Crystal  Symmetry  System  Functional  Result  experimental value
In<sub>3</sub>Al<sub>2</sub>P<sub>4</sub>Sb  Imm2, #44  with the lattice vectors of In<sub>3</sub>Al<sub>2</sub>As<sub>4</sub>Sb  r2SCAN meta-GGA  mean distance to the nearest neighbour 2.564 Å; mean distance from the P site to its 4 nearest neighbours 2.577 Å  -
ZnCd3Te4  P3m1  -  DFT (PBEsol)  hole mass (harmonic mean over directions) 0.170 m_e; shear modulus (Hill average) 15.17 GPa; Young's modulus (Hill average) 40.66 GPa; elastic constant C11 62.59 GPa; elastic constant C12 33.60 GPa  -
AsP3O4F4  P1  -  rVV10  volume 16.0 Å³/atom  -
alpha-quartz SiO<sub>2</sub>  -  under biaxial strain of -1% in the (0001) plane  HSE06 hybrid DFT  theoretical band gap 7.88 eV  unstrained SiO2 (quartz, P3121): band gap = 9.0 eV (approximate)
ZrSnS3Se  P3m1  -  r2SCAN+rVV10+SOC  theoretical smallest direct gap 1.472 eV  -
K<sub>2</sub>Na<sub>2</sub>Mg<sub>3</sub>ZnP<sub>4</sub>  Fmm2, #42  -  HSE06 hybrid DFT  longitudinal speed of sound in a polycrystal 4.975 km/s; transverse speed of sound in a polycrystal 2.879 km/s; elastic Debye temperature 335.6 K  -
SrInSnH  P3m1, #156  -  HSE06 hybrid DFT  theoretical band gap 0.79 eV  -
LiCuC<sub>2</sub>  P4/mmm, #123  -  r2SCAN+SOC  energy of formation 0.22 eV/atom  -